Simulation summary

HISS gives tungsten diphosphide (space group Cmc21, No. 36) (under biaxial strain of -2% in the (001) plane) a D(E) averaged from about 0.2 eV below to about 0.2 eV above EF of 0.115 states/eV per atom, an E_strain of 17.71 meV/atom and an avg. in-plane stress (+ = tension) of -10.08 GPa.
BEEF-vdW predicts that L12 TiRh3 (uniaxial [111] strain of -1.5%) has a D(E) averaged from about 0.2 eV below to about 0.2 eV above EF of 0.956 states/eV per atom, an average electron speed at the Fermi level of 3.949 10⁵ m/s, an E_strain of 4.365 meV/atom and a stress along the uniaxial loading direction (positive for tension) of -6.141 GPa.
SCAN+rVV10 predicts that Mo3C (space group Immm, No. 71) has a D(E) averaged from about 0.2 eV below to about 0.2 eV above EF of 0.663 states/eV per atom and an average electron speed at the Fermi level of 4.639 10⁵ m/s.
rev-vdW-DF2 predicts that LaRh2B2O (space group I4/mmm) (+4.5% shear strain between [110] and [001]) has a D(E) averaged from about 0.2 eV below to about 0.2 eV above EF of 0.345 states/eV per atom, an E_strain of 7.511 meV/atom and a shear stress σs of 4.145 GPa.